DFT results

| Formula | System | Theory | Remark | Binding energy (positive if bound) relative to interstitial H 5.0 Å into the 4H-SiC (Fermi level at the VBM of 4H-SiC) [eV] | Binding energy (positive if bound) relative to interstitial H 5.0 Å into the 4H-SiC (Fermi level at mid-gap of 4H-SiC) [eV] | Binding energy (positive if bound) relative to interstitial H 5.0 Å into the 4H-SiC (Fermi level at the CBM of 4H-SiC) [eV] |
|---|---|---|---|---|---|---|
| C dangling bond with three Si neighbors and an added H atom near the polar 4H-SiC/SiO<sub>2</sub> interface in model 3 | 0.9 Å into the 4H-SiC from its (000-1) carbon-face interface with SiO<sub>2</sub> (interface 2) | HSE06 | one site in one model; a lower structure may be missing; this method missed its lab check | 2.55 | 4.12 | 1.81 |